First-principles data

Crystal; Symmetry; Method; Result
MnAlGe; Pnma; DFT-r2SCAN; "largest phonon frequency in the Brillouin zone 343 1/cm; first moment of the normalized phonon density of states 193 1/cm; θ_D (from mean phonon frequency) 371 K; largest phonon band gap 0 1/cm; zero-point energy (ZPE) 35.9 meV/atom; heat capacity per unit mass at constant volume and 298 K 0.447 J/g·K"
Na₄O₄Si; P1̄; DFT-r2SCAN; "largest phonon frequency in the Brillouin zone 976 1/cm; highest long-wavelength LO phonon frequency ω_LO 976 1/cm; first moment of the normalized phonon density of states 355 1/cm; θ_D (from mean phonon frequency) 680 K; largest phonon band gap 256 1/cm; zero-point energy (ZPE) 65.9 meV/atom"